Computed values

GGA-PBEsol run on rhombohedral BeCd2Zn2Te5 [R3m, #160] finished: θD^el = 200.6 K